According to r2SCAN meta-GGA, an O atom (bonded to 2 In and 2 Zn; 2.33 Å from the defect) at an O vacancy holding one H (charge -1; as H on metal; the missing O was bonded to 2 In and 2 Zn; nearest metals Zn at 1.7 Å, In at 1.8 Å, Zn at 2.0 Å, In at 2.4 Å and In at 3.5 Å) in amorphous oxide with a metal composition of In:Ga:Zn = 2:1:3 (remark: such values missed their lab check; a learned potential made the glass; it may ionize in a larger cell; metals trap two of the electrons, and in HSE06 such forms are almost never as stable as charge +1) has a C_Q(¹⁷O) of 2.38 MHz and an electric field gradient asymmetry parameter of 0.33. According to r²SCAN molecular dynamics, one impact of a neutral 50 eV Ar atom on α-quartz SiO2(0001) with 9.7 geminal silanols per nm² plus 2.8 HF per nm² (incident along the normal, on a line that passes 1.49 Å from H 2.4 Å above the top and 1.65 Å from O 1.6 Å above the top, slab at 0 K, depths below the host's highest atom, negative above it) (remark: one trajectory, not a mean) has a depth of the incident particle at 27.6 fs of -1.06 Å, a depth of the incident particle at 29.6 fs of -0.86 Å, a depth of the incident particle at 47.8 fs of 0.00 Å, a depth of the incident particle at 94.3 fs of 1.17 Å, a depth of the incident particle at 175 fs of 1.33 Å and a depth of the incident particle at 252.1 fs of 0.28 Å. At the HISS level, an N vacancy near the interface of SiO2 on Si3N4 (model 2) (layer: amorphous Si3N4, distance from interface 2: 4.9 Å, bonded atoms: 3 Si) (remark: one site in one model; the same calculation in HSE06 missed its lab check) shows a +1/-1 CTL referenced to the VBM of amorphous Si3N4 of 2.89 eV. According to r2SCAN meta-GGA, zinc selenide (ZnSe) (space group #216) (sheared along [11-2] on (111), cell otherwise free to relax) has a shear component of the Cauchy stress at an imposed shear strain of 42% of 4.57 GPa, a shear component of the Cauchy stress at an imposed shear strain of 45.5% of 4.78 GPa, a shear component of the Cauchy stress at an imposed shear strain of 49% of 4.98 GPa, a shear component of the Cauchy stress at an imposed shear strain of 52.5% of 5.10 GPa, a shear component of the Cauchy stress at an imposed shear strain of 56% of 5.17 GPa and a shear component of the Cauchy stress at an imposed shear strain of 59.5% of 5.11 GPa. According to PBEsol on HSE06 geometries, a Mg-for-Si substitution adjacent to a Ge-for-Si substitution in β-silicon nitride (space group #176) (charge -1, spin 1/2, about Cs symmetry, nucleus: Mg with 4 N at 1.92 to 2.00 Å, part of the defect, 2.0 Å from the atom with the most spin) has an e²qQ/h for ²⁵Mg of 8.42 MHz and a site spin magnetisation (Voronoi-cell integration) of -0.001 electrons. According to r²SCAN+rVV10, ZnS (wurtzite), Ca content 33.3% of cation sites (zero stress, single Zn32Ca16S48 SQS, homogeneous polarization switching via the nonpolar h-BN-like phase) has a mean anion displacement relative to the cations of 1.369 Å and an anion effective charge Z_eff averaged over its displacement of -2.00 e. At the rev-vdW-DF2//r²SCAN+rVV10 level, hexagonal La2O3(0001), initially bare, with 1.7 O per nm² each replaced by 2 Cl (in-plane supercell area: 1.20 nm2) shows a change in the vacuum level from the unmodified surface, with potentials aligned deep in the slab of 1.16 eV. At the LAK on r²SCAN geometries level, an O atom (bonded to 1 In and 2 Zn; 3.20 Å from the defect) at interstitial H (charge -1; as H on metal; nearest metals Zn at 1.6 Å, Zn at 1.7 Å, In at 3.3 Å, Zn at 3.5 Å and In at 3.6 Å) in amorphous indium-zinc oxide (1:1 In:Zn) (remark: such values missed their lab check; a learned potential made the glass; usually not the lowest form at this charge) shows a C_Q(¹⁷O) of 4.83 MHz. At the r2SCAN meta-GGA level, a recoiling N atom in BN (space group F-43m) (bonded to 4 B, 184-atom cell at 0 K, kicked about 3° off [111], 68° from pointing at a bonded neighbour, on a line that passes 0.2 Å from the B atom 4.7 Å ahead, one trajectory after a recoil of 32.6 eV) (remark: not checked against measurements) shows a stored defect energy after relaxation of 14.58 eV. According to r2SCAN meta-GGA, TaAl3 (space group I4/mmm) (D022 structure, in compression along [100], other stresses relaxed) (remark: not checked against measurements) has an ideal compressive strength (first maximum of the true stress) of 21.4 GPa, an engineering compressive strain at the ideal compressive strength of 11.6 % and a ratio of theoretical strength to Young's modulus (σ_th/E) of 0.094. At the r²SCAN+rVV10 level, the etch step (*Si)3CH + H(g) → (*Si)2CH2 + *Si• (H• breaking the C-Si back bond, from the C side) on 4H-SiC(000-1), with one H on each top C atom (0.98 nm² cell) (remark: on the hexagonally stacked one of this polytype's two terraces) shows a slab valence band maximum (VBM) including surface states, relative to vacuum, before reaction of -4.08 eV, a slab LUMO energy vs. vacuum before the reaction step of -1.15 eV and a change in outward dipole moment per cell from the initial surface to the transition state of -0.07 e Å. At the r²SCAN+rVV10 level, monoclinic (P21/c) HfO2 with Tb on 6.25% of the cation sites and compensating vacancies on 1.56% of the O sites (stress-free, one quasi-random Hf30Tb2O63 cell) (remark: not checked against measurements) shows a relative energy (polar Pca2_1 phase = 0) of -31.5 meV per formula unit.